cubic Ti3Te in Pm-3m
functional: HSE12s
remark: doubtful: it includes the strain energy of another functional's geometry
E − E(Pm-3n): 1.40 meV atom⁻¹

monoclinic AlB2N3 in Cm, +2% biaxial strain in the (001) plane
functional: r2SCAN+rVV10
maximum first-shell bond length around boron: 1.504 Å
out-of-plane strain ε_⊥ for the (001) orientation: -0.467 %

orthorhombic Ca3GeO in Imma
functional: hybrid DFT (HSE06)
remark: without LO-TO splitting
highest optical phonon frequency at Γ: 382 cm-1

LaRh2Si2N in I4/mmm, +4.5% biaxial strain in the (100) plane
functional: r2SCAN+SOC
DOS near E_F (about ±0.2 eV): 0.417 states/eV per atom
strain energy E_s: 52.69 meV atom⁻¹
mean in-plane stress σ_∥ (positive = tensile): 11.02 GPa

rhombohedral Al3YSc4N8 in R3m
functional: DFT-PBEsol
remark: without LO-TO splitting
highest optical phonon frequency at Γ: 709 cm-1

trigonal LaCa2O3 in P-3m1
functional: PBEsol+U
DOS near E_F (about ±0.2 eV): 0.214 states/eV per atom

HfNb5C3N3 in P3m1
functional: MACE-MPA-0 (machine-learned potential)
c44: 150.2 GPa
Poisson's ratio (Voigt–Reuss–Hill average): 0.291
speed of sound (longitudinal, polycrystalline): 7.815 km/s
transverse sound velocity v_t of the polycrystalline aggregate: 4.244 km/s
Debye temperature (elastic): 628.4 K

cubic Al4NbSc in F-43m
functional: hybrid DFT (HSE06)
lowest optical-branch frequency at the BZ center (negative for an imaginary mode): 141.4 cm-1

trigonal Co2Si3 in P-3m1
functional: DFT (r2SCAN)
lattice parameter along the a axis: 3.805 Å
unit-cell edge length c: 4.611 Å
mass per unit volume: 5.806 g/cm^3
average distance from each atom to its closest neighbor: 2.264 Å

tetragonal Ag2PdY3 in P4/mmm, on the lattice of Sc3PdAg2
functional: DFT (r2SCAN)
ρλ figure of merit for c-axis transport: 11.92 10⁻¹⁶ Ω m²

CsY2TlSe4 in P-6m2
functional: B3PW91
atomic volume: 31.0 Å3/atom

monoclinic Co3NCl2I in Pm
functional: hybrid DFT (HSE06)
remark: doubtful: it includes the strain energy of another functional's geometry
formation enthalpy: -0.33 eV atom⁻¹

tetragonal MgNi2Nb in P4/mmm, on the lattice of NbNi2In
functional: DFT-PBEsol
ρλ perpendicular to the c-axis: 12.82 10⁻¹⁶ Ω m²
ρλ figure of merit for c-axis transport: 14.08 10⁻¹⁶ Ω m²

GaO in Imm2, -0.5% uniaxial strain along [010]
functional: DFT-PBEsol
remark: without LO-TO splitting
highest optical phonon frequency at Γ: 620 cm-1

trigonal Ga2Ag2LaMg in P-3m1
functional: DFT (r2SCAN)
DOS near E_F (about ±0.2 eV): 0.541 states/eV per atom

tetragonal MnCu2SiSe4 in I-42m
functional: PBEsol+SOC
highest spin magnetic moment among all atomic sites: 4.224 μB
maximum absolute m_orb over all atomic sites: 0.017 μB